Simulation summary

formula; symmetry; system; theory; average outward displacement of the defect's nearest neighbors [Å]; max. displacement of host atoms [Å]
TaNbMo₂C₃; R3m; neutral vacant C site (next to 3 Mo and 3 Nb), 28-atom cell; r²SCAN; 0.032; 0.097